Calculated properties

Cr3Pt2Au3 (space group Cmmm) was studied in PBEsol (remark: not the ground state; doubtful: it relaxed to a cell whose proportions differ from the given one's by over 8%), where its energy relative to the composition-weighted average of Cr3Pt5 and Cr3Au5 in their Cmmm forms equals 94.70 meV/atom, its Poisson's ratio (Voigt–Reuss–Hill average) equals 0.343, its polycrystalline longitudinal sound velocity equals 3.896 km s⁻¹, its shear sound speed (polycrystalline) equals 1.906 km s⁻¹ and its Debye characteristic temperature from elastic data equals 256.2 K.